According to a collision-limit estimate on PBE0-D3(BJ), the gas-phase reaction AlMe2(SiCl3) → AlMe2 + SiCl3 (remark: not checked against measurements) has a log10 of an upper bound on the high-pressure rate constant in s⁻¹ (200 °C) of -14.9, a log10 of an upper bound on the high-pressure rate constant in s⁻¹ (300 °C) of -9.1 and a log10 of an upper bound on the high-pressure rate constant in s⁻¹ (400 °C) of -5.1.

According to B3LYP-D4/C-PCM, the first transition state in the aqueous cleavage of the Si-N bond of Si(NHSiH3)2(OH)-NHSiH3 (a cluster model of silicon nitride) by HF with H3O⁺ (3 further explicit waters, etchant at 1 mol/L, its parts already together, associative path; at this point: Si-F forms and 2 H transfers) has a Si-N distance (bond to the leaving group) of 1.860 Å, a magnitude of the imaginary frequency of 159 cm-1, a Si-F distance (forming bond) of 2.429 Å and an angle between the forming bond and the bond to the leaving group of 173 degrees.

According to ωB97M-V//PBE0-D3(BJ), the gas-phase reaction GaH2Et → GaH3 + C2H4 (remark: not checked against measurements) has a reaction enthalpy at 298 K of 110.7 kJ/mol, a Gibbs energy of reaction at 298 K and 1 bar of 74 kJ/mol, a Gibbs energy of reaction at 500 K and 1 bar of 48 kJ/mol and a Gibbs energy of reaction at 700 K and 1 bar of 23 kJ/mol.

According to ωB97M-V/SMD//B3LYP-D4 with 12 explicit outer waters and a learned potential's vibrations, the aqueous conversion of [Fe(NO3)3(H2O)2] (pentagonal bipyramidal, sextet, ligand bound by 5 O) to [Fe(NO3)3(H2O)2] (capped trigonal prismatic, sextet, ligand bound by 5 O) (ligand, in any protonation state: nitrate) (remark: not checked against measurements; unsure by about 10 kJ/mol) has a standard Gibbs energy change at 25 °C of 6.0 kJ/mol.

At the r²SCAN level, the hcp Ru(0001) / 7.1 N atoms per nm² / fcc Rh(111) junction (bottom-up layer order, up to 0.3% applied strain, close-packed rows parallel) (remark: an idealized interface) shows a net Bader charge per area of the N of -6.4 e/nm².

According to r²SCAN, Hf on Al's site in alpha-Al2O3 (space group R-3c) (charge -1) has a Bader charge of O (mean over 3 atoms 2.0 Å from the defect's centre) of -1.58 e, a Bader charge of O (mean over 3 atoms 2.2 Å from the defect's centre) of -1.62 e, a Bader charge of Al (one atom 2.7 Å from the defect's centre) of 2.23 e, a Bader charge of Al (mean over 4 atoms 2.9 Å from the defect's centre) of 2.51 e, a Bader charge of O (mean over 3 atoms 3.2 Å from the defect's centre) of -1.68 e and a Bader charge of Al (one atom 3.2 Å from the defect's centre) of 2.51 e.

At the rev-vdW-DF2 on r2SCAN+rVV10 geometries level, one Ar atom in ZrO2 (amorphous) (remark: not checked against measurements; a learned potential made the glass; in some cells a lower path may be missing, or what the saddle joins is unconfirmed, or the barrier is only a lower bound for its path) shows a barrier to permeation (highest point of the easiest path through the glass, relative to the free gas, median over 5 cells) of 5.22 eV and a barrier to diffusion (highest point of the easiest path through the glass, relative to the lowest site, median over 5 cells) of 3.84 eV.

At the HSE06+rVV10 on r2SCAN+rVV10 geometries level, Na/InSe monolayer with one upper-face Se monovacancy (one Na atom, no substrate) (remark: the same calculation in r2SCAN+rVV10 missed its lab check) shows a binding energy (at its deepest site, against the free atom, positive if bound) of 1.99 eV, an energy relative to the free atom (at the transition state for passing through) of 0.33 eV, an energy relative to an adatom on the pristine sheet (at its deepest site) of -0.80 eV and an energy relative to an adatom on the pristine sheet (at the transition state for passing through) of 1.51 eV.

According to ωB97M-V//r2SCAN+rVV10, 1,3-dimethylimidazol-2-ylidene adsorbed on amorphous SiO2 with 4.1 Si-CH3 per nm² (coverage 0.69 per nm², intact) (remark: not checked against measurements; one small patch, and a learned potential made the glass) has an adsorption energy (negative if bound) of -1.04 eV.

At the scalar-relativistic PBE0 level, a pair of neutral Cu and In atoms in vacuum (energies in the center-of-mass system, collision at zero impact parameter, lowest state found) (remark: not checked against measurements) shows a distance of closest approach (at 1 eV) of 1.893 Å, a distance of closest approach (at 3 eV) of 1.786 Å, a distance of closest approach (at 10 eV) of 1.590 Å, a distance of closest approach (at 30 eV) of 1.362 Å, a distance of closest approach (at 100 eV) of 1.102 Å and a distance of closest approach (at 300 eV) of 0.861 Å.

According to RPBE//r2SCAN+rVV10, the removal of one surface atom as SiO(g) on Cl-passivated Si0.5Ge0.5(100)-2×1 (1 Cl/dimer atom) at an added O coverage of 0.8 atoms nm⁻² (surface unit cell of 1.23 nm²) (remark: not checked against measurements; a rebuilt layer, which a real surface needn't reach; an upper bound; one random arrangement of the alloy) has a removal energy (at the easiest site found, with any ligands taken from the surface) of 3.59 eV.

According to r2SCAN+rVV10, the 8-formula-unit SrTiO3 perovskite supercell with 1 Cd substituted for Sr (C2, zero stress) (remark: not checked against measurements) has a largest displacement of O from its ideal site of 0.37 Å.